DFT results

LDA + Kubo-Greenwood on PBEsol geometries run on RuAl (space group Pm-3m), randomly placed Si atoms on Al sites, 11.8 per 100 lattice sites, or 24% of the Al sites, atoms at rest, averaged over directions finished: residual resistivity ρ_0 = 4.2 micro-ohm cm, ratio of residual resistivity ρ_0 to defect content = 0.36 μΩ cm per % of sites
r2SCAN run on m-HfO2, Ba(Hf)-W(Hf) complex, ground-state structure at each charge state q (remark: not checked against measurements) finished: Ω_rel for q = -2 with E_F at the valence-band maximum = 21.1 Å^3, V_rel (q = -2, E_F = CBM) = 19.3 Å^3
ωB97M-V/SMD//B3LYP-D4 run on Si-O acid hydrolysis of Si(OH)3-OH by H3O⁺(aq), associative pathway, 4 additional explicit waters, etchant concentration 1 mol/L (remark: this method missed its lab check; probably too high, as the hydronium must stay beside the bond) finished: largest free energy barrier at 25 °C measured from the reactants or any preceding minimum = 68.9 kJ mol⁻¹, log10 of the per-bond transition state theory rate in s⁻¹ at 25 °C in 1 M etchant = 0.7, common logarithm of the per-bond second-order rate constant k_2 in L mol⁻¹ s⁻¹ (Eyring theory, 25 °C, infinite dilution) = 0.7
RPBE ΔSCF on r2SCAN+rVV10 geometries run on clean (0001) surface of cobalt, Cl atom (bonded to 3 Co of the surface; one of 3 alike) of reacted InCl3 (split into In (on Co) and 3 × Cl (on Co)), adsorption density 1.19 nm⁻² (remark: not checked against measurements; other products may be lower) finished: Cl 2p3/2 binding energy shift relative to Cl bonded to In in gas-phase InCl3 (work function of the adsorbate-free surface added) = -2.29 eV
rev-vdW-DF2 run on reaction Me-amd* → CH3NC(CH3)NCH2* + H* on Ru(10-15) precovered with 23.6 B per nm², 1.35 nm² cell, Me-amd: N,N'-dimethylacetamidinate (remark: this method missed its lab check on clean surfaces' barriers; the barrier may be far too high, as the path may not begin at the reactant's lowest pose; the surface itself rearranges; the search may have missed a lower arrangement of the layer; the barrier may be too low, as DFT didn't follow the whole path) finished: ΔE_a,app (covered − clean), with gas-phase reference states = -0.21 eV
RPBE on r2SCAN geometries run on tin interstitial in amorphous Ti38B25N37, seeded in the largest open-volume sites and relaxed, site-averaged (remark: not checked against measurements; a learned potential made the glass) finished: heat of solution relative to bulk Sn = 1.97 eV
PBEsol on HSE06 geometries run on monoclinic Ga2O3, Sr(Ga), charge +1, spin 1, on the Ga site with 6 O at a mean 2.00 Å, about Cs symmetry, nucleus: O with 3 Ga at 1.87 to 2.08 Å, 2.36 Å from the atom with the most spin, mean of 2 alike (remark: a lower, rearranged state exists) finished: isotropic ¹⁷O HFCC = -23.5 MHz, anisotropic part b of the ¹⁷O hyperfine interaction (A∥ = a_iso + 2b) = -26.2 MHz, atomic spin population (Voronoi partitioning) = 0.337 electrons
transition-state theory with Eckart tunneling on ωB97M-V//ωB97X-D3(BJ) run on gas-phase ligand exchange Cu(dmap)2 + SiH2Cl2 → CuH(dmap) + SiHCl2OCH(CH2N(CH3)2)(CH3), dmap: 1-dimethylamino-2-propoxide (remark: not checked against measurements; overstated, as the saddle lies below the reactants) finished: log10 of the per-collision reaction probability at 100 °C in the high-pressure limit = -2.5, log10 of the per-collision reaction probability at 200 °C in the high-pressure limit = -3.5, log10 of the per-collision reaction probability at 300 °C in the high-pressure limit = -4.2, log10 of the per-collision reaction probability at 400 °C in the high-pressure limit = -4.6
r2SCAN+rVV10 run on nonpolar Pbcn phase of HfO2 with 3.12% of the cations replaced by Al, 3.12% by Y and 1.56% of the O atoms removed for charge neutrality, σ = 0, single SQS configuration, Hf30AlYO63 finished: volume per cation site = 36.10 Å^3
rev-vdW-DF2 run on reaction acac* → CH3C(CH)O* + CH3CO* on Co/Si-terminated CoSi2(110), acac: acetylacetonate finished: breaking C–C bond length in the transition state = 2.16 angstrom, modulus of the imaginary harmonic frequency of the transition structure on a rigid slab = 145 cm-1, net adsorbate charge at the transition state from Bader analysis = -1.97 e, ZPE difference between transition state and initial state = -0.06 eV
r2SCAN+rVV10 run on free-standing (001) slab of monoclinic (P21/c) ZrO2 with 6 cation layers, 2×1 lateral cell (54 Å²), no adsorbates, 1 substitutional Be at Zr sites and 1 V_O, dopants in the subsurface cation layer (remark: not checked against measurements) finished: solution energy per beryllium atom from wurtzite BeO, releasing monoclinic ZrO2 = 1.832 eV per Be, doping-induced shift of the dopant-side vacuum level relative to the far-side vacuum level = -0.04 eV
HSE06 run on N on As's site with added H near the interface of Al2O3 on As-terminated In0.5Ga0.5As(001), interface 1 (Al2O3 on the upper As-terminated In0.5Ga0.5As(001) face), 3.8 Å into the In0.5Ga0.5As (remark: one site in one model) finished: net spin moment, q = -1 = 0.00 Bohr magnetons